At the PBEsol level, the (100) surface of Ti2Zn5Si (space group Pbam) (8.2 Å film) shows a work function of 3.60 eV.
According to HSE06, the (001) facet of monoclinic iridium antimonide (IrSb2) (space group P2_1/c, no. 14) (film 6.1 angstroms in thickness) has a work function of 4.26 eV.
At the MS1 level, the (100) facet of monoclinic Fe-Pt-Pd compound Fe5Pt5Pd2 (space group C2/m, no. 12) (film 6.0 angstroms in thickness) shows a work function of 4.56 eV.
At the r2SCAN level, the (001) surface of SrMg6La5 (space group Immm) (8.4 Å film) shows a work function of 3.33 eV.
At the HSE03 level, the (100) surface of MgAg2Cu (space group I4/mmm) (6.0 Å film) shows a work function of 4.10 eV.
According to WC, the (100) facet of tetragonal calcium ruthenium cobalt silicide (CaRuCoSi2) (space group I-4m2, no. 119) (film 8.0 angstroms in thickness) has a work function of 3.95 eV.
According to r2SCAN, the (100) surface of Ti4VBi2 (space group I4/mcm) (10.4 Å film) has a work function of 4.04 eV.
According to r2SCAN+SOC, the (110) surface of Pt4Ag5 (space group I4/mmm) (12.0 Å film) has a work function of 5.28 eV.
At the PBEsol level, the (10-11) surface of MgFe6Ge4 (space group R-3m) (12.6 Å film) shows a work function of 3.70 eV.
At the HSE06 level, the (110) facet of tetragonal lanthanum gallium oxide (La3GaO) (space group P4/mmm, no. 123) (film 10.7 angstroms in thickness) shows a work function of 2.76 eV.
At the LDA level, the (101) surface of Ba2Rh (space group P42/mnm) (7.7 Å film) shows a work function of 2.38 eV.
According to r2SCAN+D3(BJ), the (110) facet of cubic Ba-Sr-Mg-In compound BaSrMgIn (space group F-43m, no. 216) (film 5.8 angstroms in thickness) has a work function of 2.55 eV.
At the r2SCAN level, the (001) facet of orthorhombic Nb (space group Cccm, no. 66) (film 7.2 angstroms in thickness) shows a work function of 4.70 eV. As measured, Nb (bcc, Im-3m) has a work function of 4.02 eV (single crystal, (001) face).
According to r2SCAN, the (110) facet of tetragonal Fe-Pt-Ni compound Fe3Pt2Ni (space group P4/mmm, no. 123) (film 11.2 angstroms in thickness) has a work function of 4.76 eV.
At the vdW-DF-C09 level, a thin film exposing the (100) face of Pt-Pd-Sn compound Pt2Pd2Sn (approximately 9 Å in thickness, {100}-oriented with respect to the parent tetragonal axes) shows a work function of 4.82 eV.
At the r2SCAN+SOC level, the (100) facet of tetragonal scandium platinum silicide (ScPt2Si2) (space group P4/nmm, no. 129) (film 9.7 angstroms in thickness) shows a work function of 4.54 eV.
At the HSE06 level, the (010) surface of RuAl2 (space group Fddd) (8.0 Å film) (remark: doubtful) shows a work function of 4.92 eV.
At the r2SCAN+rVV10 level, the (100) facet of orthorhombic cobalt silicide (Co3Si) (space group Pmmn, no. 59) (film 5.9 angstroms in thickness) shows a work function of 4.96 eV.
According to r2SCAN, the (101) facet of tetragonal Ba-Mg compound Ba8Mg (space group I4/mmm, no. 139) (film 9.0 angstroms in thickness) has a work function of 2.29 eV.
According to r2SCAN, the (001) facet of tetragonal barium indium oxide (Ba4InO) (space group I4_1/a, no. 88) (film 13.5 angstroms in thickness) has a work function of 2.01 eV.
According to r2SCAN, the (100) facet of orthorhombic Cu2BSe3 (space group Cmc2_1, no. 36) (film 5.5 angstroms in thickness) has a work function of 5.39 eV.
According to HSE06, the (010) facet of monoclinic palladium selenide (Pd5Se) (space group C2/m, no. 12) (film 8.7 angstroms in thickness) has a work function of 5.03 eV.
According to optPBE-vdW, the (010) surface of CaZn2Sb2 (space group Amm2) (12.9 Å film) has a work function of 4.33 eV.
According to r2SCAN+rVV10, the (010) facet of monoclinic Co-Pt-Ni-Al compound Co2Pt2NiAl (space group C2/m, no. 12) (film 3.7 angstroms in thickness) has a work function of 4.88 eV.